Simulation summary

Crystal, Symmetry, System, Theory, Result, measured
monoclinic ZnP2, -, -, LDA, calculated largest eigenvalue gap in the neighborhood of the Fermi level 0.656 eV; calculated energy separation between the highest filled and lowest empty states 0.656 eV, "band gap 1.6 eV (black modification (type 2), single crystal, 2 K, from D exciton series, E perpendicular to c)"
LaZn3N3, "P63/mmc, hexagonal", "substitutional gallium on the zinc site (4-fold site), 1 out of 18", HSE06, calculated largest eigenvalue gap in the neighborhood of the Fermi level 1.245 eV; calculated energy separation between the highest filled and lowest empty states 0.000 eV; highest spin moment of any atom 0.102 μB, -